Cu3IrO5 (P2/m, #10); r²SCAN; formation energy from the elements -0.78 eV atom⁻¹
Cu2MgSiSe4 (I-4); r²SCAN; mass per unit volume 4.68 g cm⁻³; E_compound − E_competing phases 24 meV per atom; cohesive energy per atom 3.67 eV atom⁻¹ [observed: Cu2MgSiSe4 (phase not stated): density 4.676 g/cm³ (single crystal, orthorhombic, calculated from X-ray cell)]
CuBi3 (Pnma, #62); r2SCAN+rVV10; net magnetization 0.00 μB/atom
Be4Si3CN8 (P1, #1); r²SCAN; net magnetization 0.00 μB/atom
Cu3PdO4 (Pmmm, #47); r2SCAN+U; mass per unit volume 6.67 g cm⁻³; E_compound − E_competing phases 19 meV per atom
Y2MnRh4B4 (Fmmm, #69), double counting: fixed, bands: r2scan, kelvin: 600; r2SCAN+DMFT at 600 K with a fixed double counting; DMFT magnetic-ion character of the band-edge states (lesser of the two edge values, 0 if there is no gap or a broad band defines it) 0.00 %
Mg3Mn2O5 (I4/mmm, #139); r2SCAN+U; formation energy from the elements -2.59 eV atom⁻¹
Bi3SbTe6 (P21/m, #11), (10-2) facet; r2SCAN+rVV10; VBM depth below vacuum 5.09 eV